According to r2SCAN+rVV10, an adsorbed bismuth cluster of 4 atoms on clean AlN(101̄0) (lowest heaped or upright form) has a shortest Bi-Bi distance within the cluster of 2.91 Å, a shortest distance to a surface N atom of 2.25 Å, a net Bader charge on the cluster of -0.22 e, a net Hirshfeld spin moment on the cluster of 0.0 μB and an adhesion energy against the free cluster frozen in this shape (positive if bound) of 4.90 eV. At the HSE06 on r2SCAN geometries level, a Zn atom (bonded to 4 O; 2.61 Å from the defect) at interstitial H (charge +1; as a hydroxyl; nearest metals Ga at 2.5 Å, Zn at 2.6 Å, Zn at 2.6 Å, Zn at 2.7 Å and Zn at 2.7 Å) in a-In–Ga–Zn–O with cation ratio In:Ga:Zn = 1:3:2 (remark: such values missed their lab check; a learned potential made the glass) shows a quadrupole coupling C_Q of ⁶⁷Zn of -12.2 MHz. At the HSE06-D3//r2SCAN+rVV10 level, HexSH adsorbed on bare monoclinic WO3(001) (coverage 0.92 per nm², intact) (remark: not checked against measurements) shows an adsorption energy (negative if bound) of -1.50 eV. At the B2GP-PLYP-D3(BJ)//ωB97X-D3(BJ) level, the gas-phase dissociative ionization e⁻ + SnMe3(iPr) → SnMe2(iPr) + CH3⁺ + 2 e⁻ (remark: not checked against measurements) shows a thermochemical threshold energy at 0 K of 12.69 eV. According to scalar-relativistic ωB97M-V, the isolated neutral Mn–Zn diatomic system (lowest electronic state found, head-on collision, by centre-of-mass energy) (remark: not checked against measurements) has a distance of closest approach (at 1000 eV) of 0.528 Å and a distance of closest approach (at 3000 eV) of 0.3741 Å. At the r2SCAN-D4//ωB97X-D3(BJ) level, the gas-phase dissociative electron attachment e⁻ + NiCp(OH) → NiCp⁻ + OH (remark: not checked against measurements; a ground state's spin is unsure) shows a thermochemical threshold energy at 0 K of 3.44 eV. At the DFT-HSE06 level, single hydrogen atom at an oxygen vacancy site in amorphous In-Ga-Zn oxide, cation ratio In:Ga:Zn = 1:3:6 (mean over 3 sites with 2 Ga + 2 Zn around the site) (remark: a learned potential made the glass; not checked against measurements; leaves out levels buried in the valence band; some of its traps are shallow in r2SCAN, and may ionise in a larger cell) shows a filled Kohn-Sham defect level relative to the conduction band minimum (charge -1) of -1.33 eV. At the scalar-relativistic r2SCAN level, the isolated neutral Xe–Pb diatomic system (lowest electronic state found, classical scattering by the repulsive part of the potential, Xe striking Pb at rest, by laboratory energy) (remark: not checked against measurements) shows a nuclear stopping cross section (at 163 eV) of 503 eV Å², a nuclear stopping cross section (at 490 eV) of 962 eV Å², a nuclear stopping cross section (at 1634 eV) of 1850 eV Å² and a nuclear stopping cross section (at 4901 eV) of 3080 eV Å². At the LAK on r2SCAN geometries level, a Zn atom (bonded to 4 O; 3.98 Å from the defect) at an O vacancy (charge 0; the missing O was bonded to 2 Ga and 1 Zn; nearest metals Ga at 1.4 Å, Ga at 1.5 Å, Zn at 2.1 Å, Ga at 2.8 Å and Ga at 3.7 Å) in amorphous In-Ga-Zn oxide (In:Ga:Zn = 2:1:1) (remark: such values missed their lab check; a learned potential made the glass) shows a quadrupole coupling C_Q of ⁶⁷Zn of 29.6 MHz. At the r2SCAN on r2SCAN+rVV10 geometries level, a surface Mg atom (bonded to 5 O, and to N of the adsorbate; 0.2 Å above the adsorbate-free surface's top heavy atom; one of 3 alike) beside intact adsorbed Ti(NMe2)4 on pristine MgO (100) facet (coverage 0.71 per nm²) shows a Bader charge of Mg (ground state) of 1.68 e and a Bader charge of Mg (with the core hole, counting its charge) of 2.25 e. At the r2SCAN + SOC + Boltzmann transport with a constant mean free path level, Al₂IrLi [Fm3̄m] (r2SCAN structure) (remark: the same calculation in r2SCAN missed its lab check) shows an ordinary weak-field Hall coefficient at 295 K (negative if electron-like) of 0.459 ×10⁻¹⁰ m³/C. At the RPBE on rescaled r2SCAN geometries level, interstitial He in Al3Sc [Pm-3m] (under 1 bar of He, if no compound forms) (remark: not checked against measurements) shows a log10 of the solubility in He atoms per host atom (100 °C) of -47.5, a log10 of the solubility in He atoms per host atom (400 °C) of -29.4 and a log10 of the solubility in He atoms per host atom (800 °C) of -21.0. According to binary-encounter-Bethe (BEB) theory on Hartree-Fock orbitals with an ωB97M-V threshold, gaseous MnH(CO) (name: carbonylhydridomanganese) (remark: not checked against measurements; Hartree-Fock's electronic state may differ from DFT's) has a total electron-impact ionization cross section at 8 eV of 0.0720 Å², a total electron-impact ionization cross section at 10 eV of 0.302 Å², a total electron-impact ionization cross section at 12 eV of 0.625 Å², a total electron-impact ionization cross section at 15 eV of 1.30 Å², a total electron-impact ionization cross section at 20 eV of 2.56 Å² and a total electron-impact ionization cross section at 30 eV of 4.52 Å². At the DFT-HSE06 level, interstitial Zn in monoclinic ZrO2 [P21/c] (remark: a further charge may be stable; a lower state may be missing; this method missed its lab check) shows a highest stable charge of 2 e and a lowest stable charge of 0.00 e. At the ωB97M-V//ωB97X-D3(BJ) level, the gas-phase dissociation MoO(OMe)2⁻ → MoO(OMe)⁻ + OCH3 (remark: not checked against measurements) shows a dissociation energy at 0 K of 3.89 eV. At the RPBE//rev-vdW-DF2 level, dissociation of adsorbed CH₃CH₂CH₃ into adsorbed CH₃CH₂CH₂ and an adsorbed H atom on Ni-terminated δ-Ni₂Si(100) (axes b < a < c) shows an energy of the transition state relative to the gas-phase reactant of 1.08 eV. According to rev-vdW-DF2, CH₂C(CH₂)N adsorbate on the aluminum-terminated (001) face of θ-CuAl₂ (remark: this method missed its lab check; the surface itself rearranges) has a formation energy (against CH4(g), NH3(g) and H2(g)) of 1.71 eV. At the harmonic transition-state theory on optB88-vdW//rev-vdW-DF2 level, the reaction (Cp)* → cyclo[CCHCHCHCH]* + H* on Rh(111) precovered with 4.0 CO per nm² (1.01 nm² cell) (remark: the same calculation in rev-vdW-DF2 missed its lab check on clean surfaces' barriers) shows a log10 of the forward rate constant in s⁻¹ (200 °C) of 1.2, a log10 of the forward rate constant in s⁻¹ (300 °C) of 3.3, a log10 of the forward rate constant in s⁻¹ (400 °C) of 4.8 and a log10 of the backward rate constant in s⁻¹ (300 °C, per site at unit coverages) of 9.8. At the r2SCAN+rVV10 with HSE06 band edges level, Sn on As's site in As2Se3 [C2/m] (on the 4i site with 6 Se neighbours at a mean 2.68 Å, in the growth that favours it most, with chemical potentials relative to the elements of -0.92 eV for Sn and 0 eV for As) (remark: not checked against measurements) shows a formation energy with Fermi level at valence band top (charge +1) of -0.26 eV, a formation energy with Fermi level at valence band top (charge 0) of 0.70 eV and a formation energy with Fermi level in mid gap of 0.27 eV. According to r2SCAN+rVV10, SiH₄ adsorbed on the fluorinated m-HfO₂(1̄11) surface with a surface F density of 18.3 nm⁻² (coverage 0.76 per nm², intact) (remark: not checked against measurements; the surface is metastable, as it has a lower form) has an adsorption energy (negative if bound) of -0.31 eV. According to r2SCAN+rVV10, a 4-atom Sb cluster on bare α-Al2O3(0001) (unreacted with the surface) (remark: this method missed its lab check; the flat form isn't level) has an energy of the heaped or upright form less the flat-lying form of -0.41 eV. At the CCSD(T)//PBE0-D3(BJ) level, the gas-phase reaction GeMe3(NHtBu) → GeMe3 + NHtBu (remark: not checked against measurements) shows a bond dissociation enthalpy at 298 K of 350.3 kJ/mol. At the DFT-r2SCAN level, the Σ59 (7-13)[11-2] symmetric tilt grain boundary in CsCl-type RhAl (remark: not checked against measurements) shows a grain boundary energy of 1.704 J/m² and an excess volume per area of 0.49 Å. At the DFT-HSE06 level, m-HfO₂ (space group P21/c) with substitutional Ta at 6.25% of cation sites and N at 3.12% of anion sites (stress-free, one quasi-random Hf30Ta2O62N2 cell) (remark: not checked against measurements) shows a mean optical permittivity of 4.41.